Calculations on ZnMg3S3Se (R3m) (+0.5% biaxial strain in the (11-20) plane) with DFT-PBEsol yield a calculated band gap of 2.0 eV.
Calculations on CaLuZn (I4mm) (on the lattice of CaLaZn) with DFT-r2SCAN yield a mean distance to the nearest neighbour of 3.130 Å and a mean distance from the Lu site to its 4 nearest neighbours of 3.015 Å.
Calculations on Pb3SiGe4 (R3m) (on the lattice of Sn3SiGe4) with HLE17 yield a density of states within about 0.2 eV of the Fermi level of 0.206 states/eV per atom.
With DFT-HSE06, we obtain for Hf4PtPd (P4/mmm) a formation energy of -0.7 eV/atom.